Hf5Ga2Si3 (R-3m); MACE-MPA-0 (machine-learned potential); B0 100 GPa
Cr4AgHgSe8 (F-43m); DFT-PBEsol; B0 77 GPa
Co4NiPd3 (R-3m); PET-OMat-S (machine-learned potential); B0 173 GPa
Ir3Fe3Cu2 (Cmmm); PET-OMat-S (machine-learned potential); B0 188 GPa
Rb2Sb2OSe3 (P1); DFT-r2SCAN; B0 12 GPa
SiC (I-4); DFT-PBEsol; B0 198 GPa; vs measured: SiC (3C, F-43m): bulk modulus = 218 GPa (XRD)
Ag3In2 (P-3m1); MACE-MPA-0 (machine-learned potential); B0 57 GPa
YbTaO4 (I41/amd); DFT-HSE06; B0 148 GPa
HgAlSbSe (R3m); vdW-DF-cx; B0 52 GPa
Pt4AgZn3 (I4/mmm); SevenNet-l3i5 (machine-learned potential); B0 181 GPa
Co2CuAl (P4/mmm), on the lattice of Ru2CuAl; DFT-PBEsol; B0 84 GPa
Gd2Ni8GaGe (Immm); PET-OMat-S (machine-learned potential); B0 134 GPa
Sr2Ag2MgO2Se2 (I4/mmm); DFT-PBEsol; B0 74 GPa
ZrAg3 (Pm-3m), on the lattice of VAg3; DFT-r2SCAN; B0 166 GPa
hcp Al (P6_3/mmc); WC; B0 77 GPa; vs measured: Al (Fm-3m): bulk modulus = 72.2 GPa (isothermal)
BaGa2HfO6 (R-3); DFT-PBEsol; B0 108 GPa
Hf6VCrMn8 (I4/mmm); PET-OMat-S (machine-learned potential); B0 126 GPa
WMn2AlB4 (Pmmm); DFT-PBEsol; B0 243 GPa
AlInSi2Te6 (P312); MACE-MPA-0+D3(BJ) (machine-learned potential); B0 34 GPa
Ti6RhPd (Pm-3); MACE-MPA-0 (machine-learned potential); B0 144 GPa
GeSiO4 (Cmmm), on the lattice of SnSiO4; DFT-PBEsol; B0 114 GPa
Sc6Ru3Rh2 (Immm); PET-OMat-S (machine-learned potential); B0 114 GPa
Ba2C3 (Pnnm); MACE-MPA-0 (machine-learned potential) (remark: doubtful); B0 39 GPa
CaAuMg3 (I4mm); MACE-MPA-0 (machine-learned potential); B0 33 GPa
Ca2Ir4ZnSi3 (P-4m2); DFT-r2SCAN; B0 162 GPa
Ce2GaAl4Si (Amm2); DFT-r2SCAN; B0 77 GPa
FrAg2CuSe2 (C2/m); DFT-HSE06; B0 11 GPa
MgSnCl6 (R-3); DFT-HSE06; B0 25 GPa
Sr5Pt2Sn (I4/mcm); SevenNet-l3i5 (machine-learned potential); B0 30 GPa
Ti6GaN (R-3); MACE-MPA-0 (machine-learned potential); B0 122 GPa
Ti2Tl3 (Fdd2); PET-OMat-S (machine-learned potential); B0 64 GPa
CsNa2P (R3m); SevenNet-0 (machine-learned potential); B0 14 GPa